Computed values

MgSnO2 in Ama2, (100) surface, 14.5 Å film | hybrid DFT (HSE06) | mean distance to the nearest neighbour 2.001 Å | distance between the film's outermost nuclei 12.32 Å | shortest distance between two atoms 1.929 Å
SrCaZnAs2 (110) surface in Cmc2_1, 8.2 Å film | hybrid DFT (HSE06) | mean distance to the nearest neighbour 2.637 Å | distance between the film's outermost nuclei 7.846 Å | shortest distance between two atoms 2.387 Å
Zr2MoCu (110) surface in P4/mmm, 4.7 Å film | DFT (r2SCAN) | mean distance to the nearest neighbour 2.658 Å | distance between the film's outermost nuclei 2.354 Å | shortest distance between two atoms 2.649 Å
CoNiAs (10-10) surface in P-62m, 20.8 Å film | DFT (r2SCAN) | mean distance to the nearest neighbour 2.293 Å | distance between the film's outermost nuclei 19.32 Å | shortest distance between two atoms 2.234 Å
γ-tellurium dioxide (100) surface, 10.7 Å film | hybrid DFT (HSE06) | mean distance to the nearest neighbour 1.860 Å | distance between the film's outermost nuclei 12.05 Å | shortest distance between two atoms 1.781 Å
La5Cu4Zn in P4/mmm, (101) surface, 14.1 Å film | DFT (r2SCAN) | mean distance to the nearest neighbour 2.853 Å | distance between the film's outermost nuclei 12.86 Å | shortest distance between two atoms 2.489 Å
Cs4KAu5 (110) surface in P4/mmm, 5.9 Å film | DFT (r2SCAN) | mean distance to the nearest neighbour 3.438 Å | distance between the film's outermost nuclei 3.219 Å | shortest distance between two atoms 3.075 Å
Au5CuBi4 (110) surface in I4, 12.1 Å film | DFT-PBEsol | mean distance to the nearest neighbour 2.691 Å | distance between the film's outermost nuclei 10.67 Å | shortest distance between two atoms 2.531 Å
Hf2PtS3Se3 in Cm, sheet, 1 layer | HSE06+D3 | mean distance to the nearest neighbour 2.500 Å | height between the outermost atoms 3.352 Å | lattice constant a 3.649 Å | lattice constant b 18.32 Å
Ag2SnSe3 (010) surface in Cmc2_1, 7.3 Å film | hybrid DFT (HSE06) | mean distance to the nearest neighbour 2.545 Å | distance between the film's outermost nuclei 5.262 Å | shortest distance between two atoms 2.493 Å
TiZn3 (0001) surface in P6_3/mmc, 10.7 Å film | DFT (r2SCAN) | mean distance to the nearest neighbour 2.641 Å | distance between the film's outermost nuclei 8.697 Å | shortest distance between two atoms 2.628 Å
InAlPSb (11-20) surface in R3m, 8.4 Å film | DFT (r2SCAN) | mean distance to the nearest neighbour 2.530 Å | distance between the film's outermost nuclei 7.808 Å | shortest distance between two atoms 2.313 Å
ThPo2Br2 (001) surface in C2/m, 20.2 Å film | DFT-PBEsol | mean distance to the nearest neighbour 2.943 Å | distance between the film's outermost nuclei 18.36 Å | shortest distance between two atoms 2.888 Å
SrCa8Bi6 (0001) surface in R-3, 14.5 Å film | DFT-PBEsol | mean distance to the nearest neighbour 3.151 Å | distance between the film's outermost nuclei 11.29 Å | shortest distance between two atoms 3.065 Å
Y6AsSb5 (010) surface in C2/m, 19.3 Å film | DFT (r2SCAN) | mean distance to the nearest neighbour 2.997 Å | distance between the film's outermost nuclei 17.75 Å | shortest distance between two atoms 2.823 Å
CrB-type HfAl (110) surface, 9.3 Å film | DFT (r2SCAN) | mean distance to the nearest neighbour 2.718 Å | distance between the film's outermost nuclei 7.806 Å | shortest distance between two atoms 2.605 Å
α-vanadium pentoxide (100) surface, 3.5 Å film | DFT (r2SCAN) | mean distance to the nearest neighbour 1.666 Å | distance between the film's outermost nuclei 2.436 Å | shortest distance between two atoms 1.577 Å
Ta2VFe in Fm-3m, (110) surface, 8.7 Å film | DFT (r2SCAN) | mean distance to the nearest neighbour 2.574 Å | distance between the film's outermost nuclei 6.643 Å | shortest distance between two atoms 2.480 Å
Zr2ZnC, (001) film, about 9 Å thick (on the ordered crystal's own axes), with Li for the outermost Zn | DFT-PBEsol | mean distance to the nearest neighbour 2.370 Å | height between the outermost atoms 7.726 Å | distance from a replaced site to the nearest atom of the rest of the film 3.006 Å
BaAuGa2 (001) surface in Cmcm, 10.8 Å film | DFT (r2SCAN) | mean distance to the nearest neighbour 2.780 Å | distance between the film's outermost nuclei 9.252 Å | shortest distance between two atoms 2.511 Å
In2SnO5 in Cmcm, (001) surface, 5.2 Å film | hybrid DFT (HSE06) | mean distance to the nearest neighbour 2.017 Å | distance between the film's outermost nuclei 3.243 Å | shortest distance between two atoms 1.965 Å
HfTa2Te6 in C2/m, free-standing 2D crystal, 2 layers | r2SCAN+D3(BJ) | mean distance to the nearest neighbour 2.797 Å | height between the outermost atoms 10.54 Å | mean spacing of the layers 6.820 Å
Ba3O2 (110) surface in I4_1md, 8.2 Å film | DFT (r2SCAN) | mean distance to the nearest neighbour 2.419 Å | distance between the film's outermost nuclei 7.823 Å | shortest distance between two atoms 2.285 Å
CaTi2N3 (010) surface in Immm, 8.3 Å film | DFT (r2SCAN) | mean distance to the nearest neighbour 2.046 Å | distance between the film's outermost nuclei 6.348 Å | shortest distance between two atoms 1.892 Å
LuCo2Ge2 (100) surface in I4/mmm, 3.9 Å film | DFT (r2SCAN) | mean distance to the nearest neighbour 2.376 Å | distance between the film's outermost nuclei 2.838 Å | shortest distance between two atoms 2.319 Å
RhAuSn2 (11-20) surface in P-3m1, 10.4 Å film | DFT (r2SCAN) | mean distance to the nearest neighbour 2.670 Å | distance between the film's outermost nuclei 8.340 Å | shortest distance between two atoms 2.584 Å
Ta4Ru5Zn (110) surface in P4/mmm, 4.5 Å film | DFT (r2SCAN) | mean distance to the nearest neighbour 2.515 Å | distance between the film's outermost nuclei 2.510 Å | shortest distance between two atoms 2.450 Å
YNi2SiP in I4mm, (100) surface, 3.9 Å film | DFT (r2SCAN) | mean distance to the nearest neighbour 2.304 Å | distance between the film's outermost nuclei 2.460 Å | shortest distance between two atoms 2.205 Å
Hf3Ru2Pd, (101) film, about 12 Å thick ({310} on the underlying cubic axes), with Co for the outermost Ru | DFT-PBEsol | mean distance to the nearest neighbour 2.673 Å | height between the outermost atoms 10.67 Å | distance from a replaced site to the nearest atom of the rest of the film 2.479 Å
MgLa2 (001) surface in Cmcm, 8.6 Å film | DFT (r2SCAN) | mean distance to the nearest neighbour 3.413 Å | shortest distance between two atoms 3.339 Å
LaYPt2 in Amm2, (010) surface, 11.5 Å film | DFT (r2SCAN) | mean distance to the nearest neighbour 2.884 Å | distance between the film's outermost nuclei 9.713 Å | shortest distance between two atoms 2.788 Å
PuBr3 (plutonium tribromide) in Cmcm, free-standing 2D crystal, 1 layer | rVV10 | mean distance to the nearest neighbour 2.977 Å | height between the outermost atoms 4.559 Å | lattice constant a 4.040 Å | lattice constant b 9.225 Å